{"compound": "amorphous indium zinc oxide with an atomic In:Zn ratio of 1:3", "system": "11 non-hydroxyl O atoms (those within 4 Å of the defect) at interstitial H (charge -1; as a hydroxyl; nearest metals In at 2.3 Å, Zn at 2.4 Å, Zn at 2.6 Å, In at 2.7 Å and Zn at 2.7 Å)", "method": "r²SCAN", "remark": "not checked against measurements; a learned potential made the glass; it may ionize in a larger cell; metals trap two of the electrons, and in HSE06 such forms are almost never as stable as charge +1; without the cell's charged background, about 0.2 eV higher per unit of positive charge", "mean initial-state O 1s binding-energy shift (relative to the same atoms without the defect) [eV]": 0.16}
{"compound": "amorphous InGaZnO4 of low density (4.75 g/cm³)", "system": "96 O atoms, defect-free, quenched sample 5", "method": "r²SCAN", "remark": "not checked against measurements; a learned potential made the glass", "mean initial-state O 1s binding-energy shift (of the 3 bonded to 3 In, relative to the mean of all) [eV]": -0.43, "mean initial-state O 1s binding-energy shift (of the 3 bonded to 3 In and 1 Ga, relative to the mean of all) [eV]": 0.55, "mean initial-state O 1s binding-energy shift (of the 3 bonded to 3 In and 1 Zn, relative to the mean of all) [eV]": 0.47, "mean initial-state O 1s binding-energy shift (of the 7 bonded to 1 In and 2 Ga, relative to the mean of all) [eV]": 0.02, "mean initial-state O 1s binding-energy shift (of the 16 bonded to 1 In, 1 Ga and 1 Zn, relative to the mean of all) [eV]": -0.01, "mean initial-state O 1s binding-energy shift (of the 4 bonded to 1 In, 1 Ga and 2 Zn, relative to the mean of all) [eV]": 0.22}